First-principles data

Compound; Space group; Case; Functional; Result; experiment
Mg3Zn2O5; C2/m; +0.8% biaxial strain in the (001) plane; DFT-PBE; "unit cell dimension a 10.13 angstrom; cell length b 3.056 angstrom; lattice parameter c 7.411 angstrom; mass density 4.744 g cm⁻³; average nearest-neighbor distance 2.121 angstrom; distance from magnesium to the closest atom in its first coordination shell 2.102 angstrom"; -
orthorhombic ZnGeN2; -; -; HSE06@PBE; calculated direct gap Eg,dir 3.169 eV; band gap 3.3 eV (orthorhombic)
alpha-Na2MgPb; -; -; MACE-MPA-0 (machine-learned potential); enthalpy of formation -0.14 eV per atom; -
Bi2Se2Te; -; sheet, -1% biaxial strain in its plane; DFT (LDA); electron affinity (EA) 4.86 eV; -